Computed values

1. Au₃CuIn₂ (P3m1, trigonal), lattice fixed to that of Au₃AgIn₂: v2-sregTM density of states within about 0.2 eV of the Fermi energy 0.341 states/eV per atom